First-principles data

At the binary-encounter-Bethe (BEB) theory on G0W0 levels//ωB97X-D3(BJ) level, gaseous HNO3 (name: nitric acid) (remark: not checked against measurements) shows an electron energy at the peak of the ionization cross section of 102 eV.
At the r²SCAN level, an O atom (neighbours Ga at 1.85 Å (which has 4 O), Ga at 1.88 Å (5 O), Ga at 1.99 Å (5 O)) in amorphous In-Ga-Zn-O (In:Ga:Zn = 3:1:1) (quenched structure 7, no defects) (remark: not checked against measurements; a learned potential made the glass) shows an initial-state O 1s binding-energy shift (relative to its element's mean in the defect-free film) of 0.02 eV.
At the r²SCAN level, a Si dangling bond plus H, back-bonded to two Si and one O, near the interface of a Hf₀.₅Zr₀.₅O₂/SiO₂ stack on Si(001) (d = 0.5 Å into Si, interface 4: lower Si(001)/SiO₂) (remark: one site in one model; a lower structure may be missing; the same calculation in HSE06 missed its lab check) shows a binding energy (positive if bound) relative to a free H atom (charge 0 before and after) of 3.65 eV, a binding energy (positive if bound) relative to a free H atom (Fermi level at the VBM of Si) of 3.65 eV, a binding energy (positive if bound) relative to a free H atom (Fermi level at mid-gap of Si) of 3.65 eV and a binding energy (positive if bound) relative to a free H atom (Fermi level at the CBM of Si) of 3.65 eV.
According to BEEF-vdW on rescaled rev-vdW-DF2 geometries, an interstitial boron impurity just beneath the (110) face of rhodium (most stable subsurface site within 2.15 Å of the surface, 1.6 B per nm²) (remark: the same calculation in rev-vdW-DF2 missed its lab check on pure metals; a host atom moved far off its site) has an absorption energy (B taken from gaseous BH3 minus 3/2 H2, negative if exothermic) of -1.20 eV and an energy relative to B on the surface of 0.34 eV.
According to harmonic transition-state theory on r2SCAN+rVV10//rev-vdW-DF2, the reaction Ti(N(CH3)2)2Cl2* → Ti(N(CH3)2)Cl2* + N(CH3)2* on Si/Ti-terminated Ti5Si3(0001) (remark: the same calculation in rev-vdW-DF2 missed its lab check on barriers; run without spin, with rev-vdW-DF2's change with spin added; the program warned about an electronic state; the barrier may be far too high, as the path may not begin at the reactant's lowest pose; it probably has a faster way to split) has a log10 of the forward rate constant in s⁻¹ (200 °C) of 6.2, a log10 of the forward rate constant in s⁻¹ (300 °C) of 7.3, a log10 of the forward rate constant in s⁻¹ (400 °C) of 8.1, a log10 of the backward rate constant in s⁻¹ (300 °C, per site at unit coverages) of -2.1 and a log10 of the reaction probability per collision from the gas (300 °C) of 0.0.
According to B3LYP-D4/C-PCM, the first saddle point on the aqueous pathway for Si-Si bond cleavage in SiH₂(SiH₃)-SiH₃ (Si cluster model) by OH⁻ (no further explicit waters, etchant at 1 mol/L, associative path; at this point: Si-O forms) has a Si-Si distance (bond to the leaving group) of 2.344 Å, a magnitude of the imaginary frequency of 51 cm-1, a Si-O distance (forming bond) of 3.123 Å and an angle between the forming bond and the bond to the leaving group of 71 degrees.
At the GGA-PBEsol level, Ti diffusion along the coincidence interface of Rh(111) with Si-terminated 3C-SiC(111) (lattices matched 4:3 by surface cells, in-plane rotation 30°, SiC lattice strained to fit by 0.7% and 0.7%) (remark: the same calculation in r2SCAN missed its lab check; an idealized interface) shows an activation energy including any defect formation (along [-101]) of 3.46 eV, an activation energy including any defect formation (along [1-21]) of 3.46 eV, an activation energy in the easiest direction minus the bulk's of -0.62 eV and an activation energy in the easiest direction minus the bulk's, plus the segregation energy of -0.74 eV.
According to ωB97X-D3(BJ), the transition state of the gas-phase protolysis Ru(C2H5)Cp(CO)2 + PH3 → Ru(PH2)Cp(CO)2 + C2H6 (singlet path) has a H-C distance (forming bond) of 1.54 Å and a H-C Mayer bond order (forming bond) of 0.27.
According to BEEF-vdW on rescaled rev-vdW-DF2 geometries, F/IrSi(011) (Si-terminated surface) (lattice parameters ordered b < a < c, 1.3 atoms nm⁻² F, most stable position) (remark: the same calculation in rev-vdW-DF2 missed its lab check on pure metals) has an adsorption energy (F taken from gaseous HF minus ½ H2, negative if exothermic) of -1.66 eV.
According to RPBE on r2SCAN+rVV10 geometries, a wurtzite ZnO(0001) film sandwiched between Zr-terminated ZrN(111) electrodes under short-circuit conditions (single-domain film of 8 cation layers, rocksalt ZrN strained to the film lattice) (remark: not checked against measurements; an interface reacted; sensitive to the k-mesh; a band edge is near the Fermi level in r2SCAN+rVV10, so carriers may spill into the film) has an out-of-plane electric field in the film (negative if it opposes the polarization) of -0.2 MV/cm.
According to DD-r2SCAN, a N dopant on an O site (N_{O}) in cubic In₂O₃ (total magnetic moment 0 μB for q = +5 and 1 μB for q = +4) (remark: it has rearranged away from the named sites; an unsure charge correction; the same atoms are lower as another defect; from an extrapolated curve; such barriers missed their lab check, and real ones can be far lower) has a classical capture barrier from the configuration-coordinate curves (electron capture at charge +5) of 0.41 eV.
According to DD-PBE0 on HSE06 geometries, the F–Sc complex (F_{O}–Sc_{Hf}) in monoclinic HfO₂ (charge -1, spin 1/2, on the O site with 3 Hf at a mean 2.08 Å, about C1 symmetry, nucleus: Hf with 7 O at 2.04 to 2.26 Å, 5.67 Å from the atom with the most spin) (remark: hardly checked against measurements for such a metal; the orbital term is left out, and may be large; the isotropic part lacks core polarization) has an isotropic ¹⁷⁷Hf hyperfine coupling a of 18.2 MHz and an axial ¹⁷⁷Hf hyperfine coupling b (A∥ = a + 2b) of -0.45 MHz.
At the r2SCAN with HSE06 band edges level, a Ru dopant on a Zr site (Ru_{Zr}) in Pb₂ZrTiO₆ [R3m, no. 160] (remark: a charge may not be stable; the carriers may be the host's own) shows a lowest stable charge of -4 e.
According to r²SCAN, an In atom (with a share of the trapped electrons; neighbours O at 2.13, 2.18, 2.31, 2.39 and 2.46 Å; nearest metal Zn at 2.77 Å; 3.63 Å from the defect) at interstitial H (charge -1; as a hydroxyl; nearest metals Zn at 2.4 Å, Zn at 2.4 Å, Zn at 2.5 Å, Zn at 2.8 Å and In at 2.9 Å) in amorphous In-Ga-Zn-O (In:Ga:Zn = 1:1:2) (remark: such values missed their lab check, which had only other elements; a learned potential made the glass; it may ionize in a larger cell; metals trap two of the electrons, and in HSE06 such forms are almost never as stable as charge +1; includes a lasting rearrangement of the glass) has a quadrupole coupling C_Q of ¹¹⁵In of -272 MHz and a field-gradient asymmetry η of 0.50.
According to DD-PBE0 on HSE06 geometries, a Pd dopant on a Si site (Pd_{Si}) in 4H-SiC [P6₃mc, no. 186] (4H polytype, charge +1, spin 1/2, on the hexagonal site of Si, about C3v symmetry, nucleus: Pd with 4 C at 2.02 to 2.09 Å, part of the defect, 2.09 Å from the atom with the most spin) (remark: transition-metal guests' couplings missed their lab check; the orbital term is left out, and may be large) has an axial ¹⁰⁵Pd hyperfine coupling b (A∥ = a + 2b) of -32.1 MHz.
According to LAK on r2SCAN geometries, an O atom (bonded to 1 Ga and 2 Zn; 3.34 Å from the defect) at an O vacancy holding one H (charge -1; as H on metal; the missing O was bonded to 1 Ga and 3 Zn; nearest metals Zn at 1.6 Å, Zn at 2.2 Å, Zn at 2.2 Å, Ga at 2.3 Å and Zn at 3.3 Å) in amorphous Ga-Zn oxide (Ga:Zn = 1:5) (remark: such values missed their lab check; a learned potential made the glass; it may ionize in a larger cell; metals trap two of the electrons, and in HSE06 such forms are almost never as stable as charge +1) has a quadrupole coupling C_Q of ¹⁷O of 4.95 MHz.
At the r²SCAN level, the IrO₂(110) surface [P4₂/mnm, no. 136] (rutile-type, Ir atom 1.17 Å beneath the top atom of a 15.9 Å slab with two oxygen-terminated surfaces, cut across a 0.74 Å interlayer gap, geometry optimized in the 1×1 cell) (remark: may be of another magnetic state) shows an outward displacement from the bulk site of 0.03 Å, a lateral displacement from the bulk site of 0.00 Å, a Bader charge of 1.90 e and a shortest Ir-O distance of 1.962 Å.
At the ωB97X-D3(BJ) level, Ta(N(CH₃)₂)5 + H → Ta(CH₃NCH₂)(N(CH₃)₂)4 + H₂ in the gas phase shows a C-H distance (reacting bond in the first reactant) of 1.11 Å, a C-H Mayer bond order (reacting bond in the first reactant) of 0.95, a Hirshfeld charge on the Ta in the first reactant of 0.73 e and a Hirshfeld charge on the C at the reaction site in the first reactant of -0.07 e.
According to r2SCAN+rVV10//rev-vdW-DF2, splitting of Mo(CO)₆* into Mo(CO)₅* and CO* on the (321) face of molybdenum with preadsorbed oxygen at 10.8 × 10¹⁴ cm⁻² (supercell area of 1.67 nm²) (remark: the same calculation in rev-vdW-DF2 missed its lab check on clean surfaces' barriers; the layer rearranges into a higher form than its reference, and a lower one may exist; the clean surface was searched harder than the layer; it binds differently on the clean surface) has an energy of the transition state less that on the clean surface, both relative to the gas of 5.34 eV.
According to r²SCAN, the Ga–W complex (Ga_{Hf}–W_{Hf}) in HfZrO₄ [Pc, no. 7] (polar orthorhombic phase, alternating Hf/Zr (001) layers, charge state +1) has a Bader charge of O (one atom 1.0 Å from the defect's centre) of -1.28 e, a Bader charge of O (one atom 1.5 Å from the defect's centre) of -1.16 e, a Bader charge of O (one atom 2.3 Å from the defect's centre) of -1.25 e, a Bader charge of O (one atom 2.5 Å from the defect's centre) of -1.33 e, a Bader charge of O (one atom 2.8 Å from the defect's centre) of -1.31 e and a Bader charge of O (one atom 2.9 Å from the defect's centre, the lower in value of 2 sorts there) of -1.32 e.
According to HSE, a Si vacancy defect near the (001) Si/Si₂N₂O interface (Δz = 3.5 Å into Si from interface 2, site with coordination 4 (all Si)) (remark: one site in one model; includes a wider rearrangement of the stack; the carrier is trapped on other atoms nearby; this method missed its lab check) has a transition level above valence band of Si (-1/-2) of 0.97 eV, a transition level below conduction band of Si (-1/-2) of 0.15 eV, a transition level above valence band of amorphous Si2N2O (-1/-2) of 2.77 eV and a transition level below conduction band of amorphous Si2N2O (-1/-2) of 2.24 eV.
According to HSE06 ΔSCF on r2SCAN geometries, an In atom (neighbours O at 2.12, 2.12, 2.15, 2.15, 2.20 and 2.30 Å; nearest metal Zn at 3.02 Å; 2.78 Å from the defect) at interstitial H (charge +1; as a hydroxyl; nearest metals In at 2.5 Å, Zn at 2.6 Å, In at 2.6 Å, Zn at 2.7 Å and Zn at 2.8 Å) in amorphous In-Ga-Zn oxide (In:Ga:Zn = 2:1:3) (remark: not checked against measurements; a learned potential made the glass; without the cell's charged background, about 0.2 eV higher per unit of positive charge) has a core-level In 3d binding-energy shift (relative to its element's mean in the defect-free film) of 0.01 eV.
According to r2SCAN on r2SCAN+rVV10 geometries, a surface Si atom (bonded to 3 Ge, and to Zr of the adsorbate; 0.2 Å above the adsorbate-free surface's top heavy atom) beside the adsorbed product of the step Si-H* + ZrCp(NMe2)3 → Si-Zr(C5H5)(NMe2)2* + HNMe2 on Si0.5Ge0.5(100)-(2×1), with one H on each dimer atom (coverage 0.82 per nm²) (remark: one random arrangement of the alloy; the product may have lower forms) has a Bader charge of Si (ground state) of -0.01 e and a Bader charge of Si (with the core hole, counting its charge) of -0.72 e.
At the r²SCAN level, an In atom (bonded to 5 O; 2.61 Å from the defect) at interstitial H (charge -1; as a hydroxyl; nearest metals In at 2.6 Å, In at 2.6 Å, In at 2.7 Å, In at 2.8 Å and In at 3.1 Å) in amorphous In-Ga-Zn oxide (In:Ga:Zn = 10:1:1) (remark: not checked against measurements; a learned potential made the glass; it may ionize in a larger cell; metals trap two of the electrons, and in HSE06 such forms are almost never as stable as charge +1; without the cell's charged background, about 0.2 eV higher per unit of positive charge; with the core hole its sign may differ) shows an initial-state In 1s binding-energy shift (relative to its element's mean in the defect-free film) of 0.12 eV and an initial-state In 1s binding-energy shift (relative to the same atom without the defect) of 0.03 eV.